gaseous In(NMe3), name: (trimethylamine)indium by G0W0@ωB97X-D3(BJ)//ωB97X-D3(BJ) (remark: not checked against measurements) -> electron binding energy of occupied level 13, numbered downward from the highest with degenerate levels taken together 23.6 eV, electron binding energy of occupied level 14, numbered downward from the highest with degenerate levels taken together 29.3 eV
gaseous Zr(NH2)3(NMe2), name: triamido(dimethylamido)zirconium by G0W0@ωB97X-D3(BJ)//ωB97X-D3(BJ) (remark: not checked against measurements) -> electron binding energy of occupied level 13, numbered downward from the highest with degenerate levels taken together 19.7 eV, electron binding energy of occupied level 14, numbered downward from the highest with degenerate levels taken together 22.8 eV, electron binding energy of occupied level 15, numbered downward from the highest with degenerate levels taken together 25.1 eV, electron binding energy of occupied level 16, numbered downward from the highest with degenerate levels taken together 26.9 eV, electron binding energy of occupied level 17, numbered downward from the highest with degenerate levels taken together 36.0 eV
gaseous BMe2(OAc), name: (acetato)dimethylborane by G0W0@ωB97X-D3(BJ)//ωB97X-D3(BJ) -> electron binding energy of occupied level 13, numbered downward from the highest with degenerate levels taken together 19.5 eV
gaseous SiPh, name: phenylsilicon by G0W0@ωB97X-D3(BJ)//ωB97X-D3(BJ) (remark: not checked against measurements) -> electron binding energy of occupied level 13, numbered downward from the highest with degenerate levels taken together 15.9 eV, electron binding energy of occupied level 14, numbered downward from the highest with degenerate levels taken together 17.6 eV, electron binding energy of occupied level 15, numbered downward from the highest with degenerate levels taken together 19.8 eV, electron binding energy of occupied level 16, numbered downward from the highest with degenerate levels taken together 23.7 eV, electron binding energy of occupied level 17, numbered downward from the highest with degenerate levels taken together 26.6 eV
gaseous Ni(dmae)2, name: bis(2-dimethylaminoethoxo)nickel by G0W0@ωB97X-D3(BJ)//ωB97X-D3(BJ) (remark: not checked against measurements) -> electron binding energy of occupied level 13, numbered downward from the highest with degenerate levels taken together 12.8 eV, electron binding energy of occupied level 14, numbered downward from the highest with degenerate levels taken together 13.1 eV, electron binding energy of occupied level 15, numbered downward from the highest with degenerate levels taken together 13.1 eV, electron binding energy of occupied level 16, numbered downward from the highest with degenerate levels taken together 13.4 eV, electron binding energy of occupied level 17, numbered downward from the highest with degenerate levels taken together 14.1 eV, electron binding energy of occupied level 18, numbered downward from the highest with degenerate levels taken together 14.3 eV
gaseous GeHBr2, name: dibromogermyl radical by G0W0@ωB97X-D3(BJ)//ωB97X-D3(BJ) (remark: not checked against measurements) -> electron binding energy of occupied level 13, numbered downward from the highest with degenerate levels taken together 24.7 eV
gaseous NiCp, name: (cyclopentadienyl)nickel by G0W0@ωB97X-D3(BJ)//ωB97X-D3(BJ) (remark: not checked against measurements) -> electron binding energy of occupied level 13, numbered downward from the highest with degenerate levels taken together 10.7 eV, electron binding energy of occupied level 14, numbered downward from the highest with degenerate levels taken together 12.7 eV, electron binding energy of occupied level 15, numbered downward from the highest with degenerate levels taken together 13.0 eV, electron binding energy of occupied level 16, numbered downward from the highest with degenerate levels taken together 13.4 eV, electron binding energy of occupied level 17, numbered downward from the highest with degenerate levels taken together 13.4 eV, electron binding energy of occupied level 18, numbered downward from the highest with degenerate levels taken together 13.5 eV
gaseous MoO(NMe2)2, name: bis(dimethylamido)oxomolybdenum by G0W0@ωB97X-D3(BJ)//ωB97X-D3(BJ) (remark: not checked against measurements) -> electron binding energy of occupied level 13, numbered downward from the highest with degenerate levels taken together 15.8 eV, electron binding energy of occupied level 14, numbered downward from the highest with degenerate levels taken together 15.9 eV, electron binding energy of occupied level 15, numbered downward from the highest with degenerate levels taken together 16.5 eV, electron binding energy of occupied level 16, numbered downward from the highest with degenerate levels taken together 20.4 eV, electron binding energy of occupied level 17, numbered downward from the highest with degenerate levels taken together 23.2 eV, electron binding energy of occupied level 18, numbered downward from the highest with degenerate levels taken together 26.7 eV
gaseous MoEtCl4, name: tetrachloro(ethyl)molybdenum by G0W0@ωB97X-D3(BJ)//ωB97X-D3(BJ) (remark: not checked against measurements) -> electron binding energy of occupied level 13, numbered downward from the highest with degenerate levels taken together 14.0 eV, electron binding energy of occupied level 14, numbered downward from the highest with degenerate levels taken together 14.1 eV, electron binding energy of occupied level 15, numbered downward from the highest with degenerate levels taken together 14.2 eV, electron binding energy of occupied level 16, numbered downward from the highest with degenerate levels taken together 14.9 eV, electron binding energy of occupied level 17, numbered downward from the highest with degenerate levels taken together 16.1 eV, electron binding energy of occupied level 18, numbered downward from the highest with degenerate levels taken together 16.9 eV
gaseous NbF5(NMe3), name: pentafluoro(trimethylamine)niobium by G0W0@ωB97X-D3(BJ)//ωB97X-D3(BJ) (remark: not checked against measurements) -> electron binding energy of occupied level 13, numbered downward from the highest with degenerate levels taken together 16.7 eV, electron binding energy of occupied level 14, numbered downward from the highest with degenerate levels taken together 17.1 eV, electron binding energy of occupied level 15, numbered downward from the highest with degenerate levels taken together 17.3 eV, electron binding energy of occupied level 16, numbered downward from the highest with degenerate levels taken together 17.9 eV, electron binding energy of occupied level 17, numbered downward from the highest with degenerate levels taken together 21.0 eV, electron binding energy of occupied level 18, numbered downward from the highest with degenerate levels taken together 24.0 eV
gaseous NbF5(C2H4), name: (ethylene)pentafluoroniobium by G0W0@ωB97X-D3(BJ)//ωB97X-D3(BJ) (remark: not checked against measurements) -> electron binding energy of occupied level 13, numbered downward from the highest with degenerate levels taken together 20.8 eV, electron binding energy of occupied level 14, numbered downward from the highest with degenerate levels taken together 25.9 eV, electron binding energy of occupied level 15, numbered downward from the highest with degenerate levels taken together 35.6 eV, electron binding energy of occupied level 16, numbered downward from the highest with degenerate levels taken together 36.7 eV
gaseous MoO(OMe), name: methoxooxomolybdenum by G0W0@ωB97X-D3(BJ)//ωB97X-D3(BJ) (remark: not checked against measurements) -> electron binding energy of occupied level 13, numbered downward from the highest with degenerate levels taken together 27.4 eV, electron binding energy of occupied level 14, numbered downward from the highest with degenerate levels taken together 30.8 eV
gaseous TiCl3(acac), name: (acetylacetonato)trichlorotitanium by G0W0@ωB97X-D3(BJ)//ωB97X-D3(BJ) (remark: not checked against measurements) -> electron binding energy of occupied level 13, numbered downward from the highest with degenerate levels taken together 14.2 eV, electron binding energy of occupied level 14, numbered downward from the highest with degenerate levels taken together 14.5 eV, electron binding energy of occupied level 15, numbered downward from the highest with degenerate levels taken together 15.2 eV, electron binding energy of occupied level 16, numbered downward from the highest with degenerate levels taken together 15.2 eV, electron binding energy of occupied level 17, numbered downward from the highest with degenerate levels taken together 15.6 eV, electron binding energy of occupied level 18, numbered downward from the highest with degenerate levels taken together 15.8 eV
gaseous SiH3(NsBu2), name: (di-sec-butylamino)silane (DSBAS) by G0W0@ωB97X-D3(BJ)//ωB97X-D3(BJ) -> electron binding energy of occupied level 13, numbered downward from the highest with degenerate levels taken together 16.4 eV, electron binding energy of occupied level 14, numbered downward from the highest with degenerate levels taken together 17.3 eV, electron binding energy of occupied level 15, numbered downward from the highest with degenerate levels taken together 18.8 eV, electron binding energy of occupied level 16, numbered downward from the highest with degenerate levels taken together 19.5 eV
gaseous BCl(OMe), name: chloro(methoxo)boron by G0W0@ωB97X-D3(BJ)//ωB97X-D3(BJ) (remark: not checked against measurements) -> electron binding energy of occupied level 13, numbered downward from the highest with degenerate levels taken together 23.7 eV, electron binding energy of occupied level 14, numbered downward from the highest with degenerate levels taken together 25.7 eV, electron binding energy of occupied level 15, numbered downward from the highest with degenerate levels taken together 32.7 eV
gaseous WF5(NHMe), name: pentafluoro(methylamido)tungsten by G0W0@ωB97X-D3(BJ)//ωB97X-D3(BJ) (remark: not checked against measurements) -> electron binding energy of occupied level 13, numbered downward from the highest with degenerate levels taken together 17.7 eV, electron binding energy of occupied level 14, numbered downward from the highest with degenerate levels taken together 18.4 eV, electron binding energy of occupied level 15, numbered downward from the highest with degenerate levels taken together 18.7 eV, electron binding energy of occupied level 16, numbered downward from the highest with degenerate levels taken together 23.0 eV, electron binding energy of occupied level 17, numbered downward from the highest with degenerate levels taken together 28.6 eV, electron binding energy of occupied level 18, numbered downward from the highest with degenerate levels taken together 36.0 eV